First-principles data

## Ta6TiC7 in R-3m, Mo substituting for Ta (site 3 of 3), 16.7% Mo
MS-B86bl results
electronic DOS in a window of about ±0.4 eV centered on the Fermi energy: 0.345 states/eV per atom

## monoclinic Mg8YAg4 in C2/m, #12, neutral Mg antisite on the Ag site, 26-atom cell, μi = μi(pure element)
DFT-PBEsol results
formation enthalpy: 0.52 eV

## TaAs2 in I4/mmm
DFT-PBEsol results
formation energy: -0.32 eV/atom

## Te4O9 in R-3, Se substituting for O (site 2 of 3), 1 in 18
rev-vdW-DF2 results
substitution energy E_sub: 3.26 eV

## monoclinic ZrS3 in P2_1/m, #11, sheet, 1-layer slab
HSE06+D3 results
E_vac − E_CBM: 4.56 eV

## beta-ZnP2, Cl-for-P substitution (site 3 of 4), substituted fraction x = 1/16
DFT-PBEsol results
substitution energy E_sub: 0.54 eV

## monoclinic Mg2RhAl4Ge2 in C2/m, #12, Sn-for-Al substitution, substituted fraction x = 1/16
DFT (r2SCAN) results
substitution energy E_sub: 1.40 eV

## 2H-WSe2, Fe-for-W substitution, substituted fraction x = 1/8
GAM results
net μ_spin per cell: 2.001 μ_B
maximum local spin moment: 2.436 μ_B

## trigonal ordered Rb0.5K2.5P(11-20) in P3m1, #156, film 5.7 angstroms in thickness
HISS results
ionisation energy: 2.09 eV

## hexagonal LaHfAu2Ga2(11-20) in P-6m2, #187, film 6.7 angstroms in thickness
hybrid DFT (HSE06) results
work function Φ: 4.00 eV

## tetragonal SrCuPtGe2 in I-4m2, #119
mTASK results
electronic DOS in a window of about ±0.2 eV centered on the Fermi energy: 0.412 states/eV per atom

## monoclinic Cd2Hg2SeS3 in Cm, #8
hybrid DFT (HSE06) results
computed energy band gap: 0.73 eV